Simulation summary

Q: What does PBEsol give for TaMo2N3 (P-31m, trigonal) (remark: without LO-TO splitting)?
A: The highest optical phonon frequency at Γ is 619 cm-1.